First-principles data

Si vacancy near the interface of HfO2/SiO2 on Si0.75Ge0.25(001) strained to Si, 7.3 Å into the Si0.75Ge0.25 from interface 1, the upper (001) face of Si0.75Ge0.25 against SiO2, at a site bonded to 2 Ge + 2 Si, Fermi level at the VBM of Si0.75Ge0.25, against Si; DFT-HSE06 (remark: one site in one model; not checked against measurements); E_f (q = +2) 3.83 eV